DFT results

| Compound | Space group | System | Theory | Remark | Result |
|---|---|---|---|---|---|
| Mn3Ge | P63/mmc | Ga-for-Ge substitution (Ga_Ge), 25% Ga-doped | LDA | doubtful | electronic density of states near the Fermi level (within about 0.4 eV) 1.112 states/eV per atom; spin polarisation near the Fermi level 0.47 %; total spin moment per cell 0.304 μB; max. atomic spin moment ms 1.495 μB |
| CoSn4(100) surface | P4/nbm | slab thickness = 12.4 Å | r2SCAN | doubtful | electronic density of states near the Fermi level (within about 0.2 eV) 0.475 states/eV per atom |
| Co5Ni3 | Cmmm | Mn-for-Co substitution (Mn_Co) (site 1 of 3), 1-in-20 replacement | r2SCAN | - | unit cell dimension a 7.000 angstrom; unit-cell parameter b 7.154 angstrom; c-axis length 3.434 angstrom; average distance from the impurity site to the 12 nearest atoms 2.522 angstrom; atomic volume change ΔΩ/Ω0 0.963 % |
| RuRh4Pt7 | P-3m1 | - | HSE06 | - | electronic density of states near the Fermi level (within about 0.4 eV) 1.109 states/eV per atom |
| FePt2Ni | I-4m2 | (100) surface, 9.3 Å film | HSE06 | - | electronic density of states near the Fermi level (within about 0.2 eV) 0.316 states/eV per atom; spin polarisation near the Fermi level -22.26 %; max. atomic spin moment ms 3.683 μB |
| Zn3CuS4 | P-43m | - | PBEsol | - | compression modulus 81 GPa |
| BaV2P2 | I4/mmm | C-for-P substitution (C_P), 1-in-10 replacement | PBEsol | - | substitutional energy 1.91 eV |
| LaTi2Zn9 | R-3m | - | PET-OMat-S (machine-learned potential) | - | compression modulus 82 GPa |
| MoCo3Al2(110) surface | P4/mmm | slab thickness = 9.7 Å | rVV10 | - | electronic density of states near the Fermi level (within about 0.2 eV) 0.769 states/eV per atom |
| YZn3 | - | (001) film, about 10 Å thick, with Hg for the outermost Zn | PBEsol | - | work function Φ 3.68 eV |
| Sc6Ge2PS3 | P-1 | - | PBEsol | - | electronic density of states near the Fermi level (within about 0.4 eV) 0.282 states/eV per atom |
| GaAl5P5As | P3m1 | Si substituting for Al (site 4 of 5), 1 in 20 | r2SCAN | doubtful | total spin moment per cell 0.110 μB; max. atomic spin moment ms 0.016 μB |
| V2Pd | P4/nmm | - | PBEsol | - | compression modulus 201 GPa |
| MnAlB(010) surface | C2/m | slab thickness = 4.4 Å | HSE06 | - | max. atomic spin moment ms 3.277 μB |
| BaPtPdAl2 | Cmme | - | PBEsol | doubtful: it relaxed to a cell whose proportions differ from the given one's by over 8% | c33 117.5 GPa; c44 29.70 GPa; νH 0.390; longitudinal sound speed in the polycrystalline material 3.812 km/s; transverse acoustic velocity vT in polycrystalline form 1.617 km/s; elastic-constant Debye temperature TD 198.9 K |
| Mo2Co3Si4 | Imm2 | - | PBEsol+DMFT | - | largest lasting magnetic moment of any d shell in the paramagnetic regime 0.185 μB; max. instantaneous d moment 1.764 μB; effective mass enhancement 1.177 |
| Ge7Sb | R3m | - | HSE06 | doubtful | formation enthalpy 0.34 eV atom⁻¹ |
| Y2Ir4Ge3Si | P-4m2 | neutral Ir vacancy (site 3 of 3), 30-atom cell, from the pure elements | r2SCAN+SOC | doubtful: it includes the strain energy of another functional's geometry | defect formation energy 1.73 eV |
| SrPd2ZnGa | I-4m2 | neutral Sr vacancy, 25-atom cell | PBEsol | - | electronic density of states near the Fermi level (within about 0.4 eV) 0.421 states/eV per atom |
| YSi2 | - | (10-11)-cut slab, thickness ≈ 8 Å | HSE06 | doubtful | work function Φ 4.08 eV |
| Pt3Cu2Al10 | I4/mmm | Co-for-Cu substitution (Co_Cu), 1-in-4 replacement | r2SCAN+rVV10 | - | electronic density of states near the Fermi level (within about 0.4 eV) 0.385 states/eV per atom |
| Ti2MnTe6 | - | As-for-Te substitution (As_Te) (next to 2 Mn and 1 Ti) in a sheet, 1-in-18 replacement | HSE06 | - | work function Φ 5.09 eV |
| Zn2TiO4 | Fd-3m | Al-for-Zn substitution (Al_Zn), 1-in-8 replacement | r2SCAN | - | unit cell dimension a 8.407 angstrom; average distance from the impurity site to the 6 nearest atoms 1.935 angstrom; atomic volume change ΔΩ/Ω0 -1.005 % |
| Mg3Au2Zn4 | C2/m | Cd-for-Zn substitution (Cd_Zn) (next to 2 Au, 6 Mg and 2 Zn), 1-in-16 replacement | HSE12s | - | electronic density of states near the Fermi level (within about 0.4 eV) 0.226 states/eV per atom |